{"formula": "SnS2", "sg": "Fd-3m", "xc": "r²SCAN", "density [g/cm³]": 4.27, "energy above competing phases [meV/atom]": -79, "cohesive energy [eV/atom]": 3.54, "experiment": "SnS2 (P-3m1): cohesive energy = 3.49 eV per atom (heats of formation); SnS2 (α): density = 4.5 g/cm³"}
{"formula": "InMoHf2", "sg": "P4/mmm", "xc": "r²SCAN", "density [g/cm³]": 11.81, "energy above competing phases [meV/atom]": -63, "cohesive energy [eV/atom]": 5.46, "states at Fermi level [per eV per atom]": 0.51}